| formula | system | theory | remark | reaction energy of polarization switching, E_final − E_initial, without dopant rearrangement [meV per formula unit] | half the switched polarization along c [μC/cm2] |
|---|---|---|---|---|---|
| Hf0.5Zr0.5O2 (polar orthorhombic, No. 29) doped with Ge and Ce on 3.12% and 3.12% of the cation sites respectively | zero stress, single Hf15Zr15GeCeO64 SQS cell, homogeneous polarization switching with polar and spacer layers interchanged | PBEsol | not checked against measurements | 1.9 | 49.4 |